Calculated properties

Ti2PbBaO6 (Pmm2); DFT (PBEsol); arithmetic mean of the Voigt and Reuss shear moduli 65.32 GPa; E_Hill 162.9 GPa; Poisson's ratio (Hill) 0.247; polycrystalline longitudinal sound velocity 5.254 km s⁻¹; transverse sound velocity vt of the polycrystalline aggregate 3.045 km s⁻¹